Crystal & Symmetry & System & Theory & Remark & Formation energy [eV/atom] & measured \\
\hline
WMoS2Te2 & Cm & sheet, 1 layer & r2SCAN+D3(BJ) & - & -0.5 & - \\
PbSiGe2 & I-42d & - & PET-OMAD-S (machine-learned potential) & - & 0.2 & - \\
B1 PbS & - & - & DFT-PBE & - & -0.6 & formation enthalpy -100.4 kJ/mol (298 K) \\
WMoTe$_4$ & Pm, no. 6 & - & PBE+D3(BJ) & - & -0.2 & - \\
beta-InSe & P6$_3$/mmc, no. 194 & - & r2SCAN+D3(BJ) & doubtful: it includes the strain energy of another functional's geometry & -0.7 & InSe (phase not stated): formation enthalpy -28 kcal/mol (298 K) \\
Sn3PbSeS3 & P4/mmm & - & DFT-r2SCAN & - & -0.5 & - \\
HfTaSe$_2$Te$_2$ & Pm, no. 6 & - & DFT (LDA) & doubtful: it includes the strain energy of another functional's geometry & -0.8 & - \\
CrS$_2$ & I-42d, no. 122 & - & PET-OMat-S (machine-learned potential) & - & -0.4 & - \\
YSc$_2$Al$_3$N$_6$ & Cm, no. 8 & - & DFT-r2SCAN & - & -1.6 & - \\
ScInGaN$_3$ & P2$_1$/m, no. 11 & - & MACE-MPA-0+D3(BJ) (machine-learned potential) & - & -0.7 & - \\
NbNi2Al & Fm-3m & - & DFT-r2SCAN & - & -0.5 & - \\
GaAl3Sb4 & R3m & - & PET-OMat-S (machine-learned potential) & - & -0.1 & - \\
Te$_7$Se$_5$ & P1, no. 1 & - & PBE+D3(BJ) & - & 0.0 & - \\
WP2 & Cmc21 & - & DFT (LDA) & doubtful: it includes the strain energy of another functional's geometry & -0.5 & - \\
InGaSe$_2$ & Pm, no. 6 & - & DFT (LDA) & doubtful: it includes the strain energy of another functional's geometry & -0.5 & - \\
alpha-PbO2-type GeO$_2$ & - & - & DFT-PBE & doubtful: it includes the strain energy of another functional's geometry & -1.4 & GeO2 (phase not stated): formation enthalpy -2 eV/atom (298 K) \\
Ga$_8$P$_7$N & Fm-3m, no. 225 & - & DFT-PBE & - & 0.1 & - \\
C40 TaSi$_2$ & - & - & SevenNet-l3i5 (machine-learned potential) & - & -0.5 & formation enthalpy -28.5 kcal/mol (hexagonal, 298 K) \\
Y$_6$TaNbO$_{14}$ & C2/m, no. 12 & - & MACE-MPA-0+D3(BJ) (machine-learned potential) & - & -3.6 & - \\
PtNiGe & Pmmn, no. 59 & - & DFT-PBE & doubtful: it includes the strain energy of another functional's geometry & -0.2 & - \\
AlIn$_3$Sb$_3$N & R3m, no. 160 & - & DFT-PBEsol & - & 0.0 & - \\
Sn$_4$GeC$_3$ & P-43m, no. 215 & - & DFT-PBE & - & 0.8 & - \\
4H-SnS$_2$ & P6$_3$mc, no. 186 & free-standing 2D crystal, thickness 1 layer & PBEsol+D3(BJ) & - & -0.5 & - \\
Ag$_{11}$CuSn$_4$ & Pmm2, no. 25 & - & PBE+D3 & doubtful: it includes the strain energy of another functional's geometry & 0.0 & - \\
Cs$_2$Ge$_2$ICl$_2$Br$_3$ & P1, no. 1 & - & PET-OMat-S+D3(BJ) (machine-learned potential) & - & -1.4 & - \\
Y$_3$TlZnP$_4$ & P-43m, no. 215 & - & DFT-PBE & - & -0.8 & - \\
InVO$_4$-III & - & - & DFT-PBEsol & doubtful: it includes the strain energy of another functional's geometry & -2.0 & - \\
SnGeSi$_8$ & P1, no. 1 & - & DFT-r2SCAN & doubtful: it includes the strain energy of another functional's geometry & 0.1 & - \\
Al$_3$Si & P6$_3$/mmc, no. 194 & - & DFT (LDA) & - & 0.1 & - \\
WSSe & R3m, no. 160 & - & DFT-r2SCAN & doubtful: it includes the strain energy of another functional's geometry & -0.8 & - \\
ordered Mg0.5Cd0.5Cl2 & P2/c & 2D sheet, 1 ML & DFT (LDA) & doubtful: it includes the strain energy of another functional's geometry & -1.6 & - \\
PbGeSi4C4Sn2 & Cm & - & PET-OMAD-S (machine-learned potential) & - & 0.4 & - \\